Simulation summary

TiSiC$_{2}$ [P3m1] by PET-OMAD-S+D3(BJ) (machine-learned potential) => volume 11.4 Å³/atom
magnesium hafnium oxide Mg$_{3}$Hf$_{2}$O$_{7}$ [Cmc2$_{1}$] by MACE-MPA-0 (machine-learned potential) => formation energy -3.19 eV/atom
tantalum chromium carbide TaCrC$_{2}$ [P$\bar{6}$m2], P = 20 GPa by GGA-PBE => volume 10.9 Å³/atom
TiRu$_{3}$Al$_{6}$ intermetallic [Amm2], +2% equibiaxial strain in (010) by PET-MAD-S 1.6 (machine-learned potential) => energy relative to the unstrained cell 10.62 meV/atom, mean in-plane stress, positive in tension 5.756 GPa
Hf$_{3}$Si$_{3}$N$_{8}$ [R3] by GGA-PBEsol => volume 11.6 Å³/atom
magnesium cadmium zinc telluride MgCdZn$_{2}$Te$_{4}$ [Cm], -1.5% equibiaxial strain in (001) by r²SCAN => volume 30.9 Å³/atom
L12 Fe3Ni [Pm-3m] by WC => volume 10.7 Å³/atom
tin titanium sulfide SnTiS$_{4}$ [P$\bar{3}$m1] by AM05 => calculated smallest direct gap 0.501 eV
yttrium lanthanum aluminum silicide YLaAl$_{2}$Si$_{2}$ [Imm2] by PET-OMat-S (machine-learned potential) => shear modulus (Hill average) 49.02 GPa, Young's modulus (Hill average) 122.1 GPa, Poisson's ratio (Hill average) 0.246, longitudinal speed of sound in a polycrystal 5.807 km/s, transverse speed of sound in a polycrystal 3.371 km/s, elastic Debye temperature 399.4 K
MnFe$_{3}$ intermetallic [R$\bar{3}$m] by PET-OMat-S (machine-learned potential) => formation energy 0.05 eV/atom
Ru$_{2}$GeSi [P2$_{1}$] by GGA-PBEsol => volume 13.5 Å³/atom
Ti$_{3}$Mo$_{3}$Al$_{4}$ intermetallic [Amm2] by GGA-PBE => formation energy -0.24 eV/atom